DFT results

[r²SCAN] Mg2AgAu in P4/mmm: small-sphere absorption in water over the 400–700 nm range = 8.8 μm²/μm³, small-sphere absorption in water over the 700–1350 nm range = 2.4 μm²/μm³
[r²SCAN] Sc₄RhZn in F-43m: small-sphere absorption in water over the 400–700 nm range = 18 μm²/μm³, small-sphere absorption in water over the 700–1350 nm range = 5.2 μm²/μm³
[r²SCAN] La₃Zn₃Sn₂ in Cmcm: small-sphere absorption in water over the 400–700 nm range = 17 μm²/μm³, small-sphere absorption in water over the 700–1350 nm range = 5.5 μm²/μm³
[r²SCAN] Ta₃Mo₂Ir in Cmmm: small-sphere absorption in water over the 400–700 nm range = 9.9 μm²/μm³, small-sphere absorption in water over the 700–1350 nm range = 3.2 μm²/μm³
[r²SCAN] MgIn₁₉ in P4/mmm: small-sphere absorption in water over the 400–700 nm range = 3.4 μm²/μm³, small-sphere absorption in water over the 700–1350 nm range = 1.0 μm²/μm³
[r²SCAN] BaSrNi₄Sn₂ in P-6m2: small-sphere absorption in water over the 400–700 nm range = 29 μm²/μm³, small-sphere absorption in water over the 700–1350 nm range = 8.4 μm²/μm³
[r²SCAN] HfIr6Zn5 in Cmmm: small-sphere absorption in water over the 400–700 nm range = 15 μm²/μm³, small-sphere absorption in water over the 700–1350 nm range = 7.8 μm²/μm³
[r2SCAN+rVV10] LaSb₃ in Pm-3m: small-sphere absorption in water over the 400–700 nm range = 12 μm²/μm³, small-sphere absorption in water over the 700–1350 nm range = 3.7 μm²/μm³
[r²SCAN] La₄Mg₃Zn in P4/mmm: small-sphere absorption in water over the 400–700 nm range = 20 μm²/μm³, small-sphere absorption in water over the 700–1350 nm range = 4.9 μm²/μm³
[r²SCAN] Sr₂MgPt₃Sn₄ in P-4m2: small-sphere absorption in water over the 400–700 nm range = 27 μm²/μm³, small-sphere absorption in water over the 700–1350 nm range = 7.2 μm²/μm³
[r²SCAN] YPdPt₂ in P4/mmm: small-sphere absorption in water over the 400–700 nm range = 9.6 μm²/μm³, small-sphere absorption in water over the 700–1350 nm range = 5.3 μm²/μm³
[r²SCAN] Ba3Au2Si4 in C2/m: small-sphere absorption in water over the 400–700 nm range = 16 μm²/μm³, small-sphere absorption in water over the 700–1350 nm range = 7.5 μm²/μm³
[r²SCAN] Ca₂Cu₅Zn₁₂ in R-3m: small-sphere absorption in water over the 400–700 nm range = 20 μm²/μm³, small-sphere absorption in water over the 700–1350 nm range = 2.2 μm²/μm³
[r²SCAN] BaPdGa in Pbcm: small-sphere absorption in water over the 400–700 nm range = 21 μm²/μm³, small-sphere absorption in water over the 700–1350 nm range = 4.5 μm²/μm³
[r²SCAN] Ti₈NiRh₃ in P4/mmm: small-sphere absorption in water over the 400–700 nm range = 13 μm²/μm³, small-sphere absorption in water over the 700–1350 nm range = 4.0 μm²/μm³
[r²SCAN] MnRh₂Ir in I4/mmm: small-sphere absorption in water over the 400–700 nm range = 7.7 μm²/μm³, small-sphere absorption in water over the 700–1350 nm range = 2.6 μm²/μm³